Simulation summary

r2SCAN+rVV10 gives the band of the O-H stretch of weakly hydrogen-bonded OH bonded to Si (2 modes per cell) at the reacting site before the step O-HfCl3* + MeNH2 → O-HfCl2(NHMe)* + HCl (earlier: HfCl4 binds at O-H and loses Cl as HCl) on (101) surface of α-cristobalite SiO₂ with 4.9 Q³ silanols/nm² (1.6 nm² cell) (remark: such values missed their lab check in r2SCAN+rVV10) an ω_harm (intensity-weighted mean) of 3780 1/cm and a harmonic frequency of the deuterated isotopologue (D replacing H) of 2754 1/cm.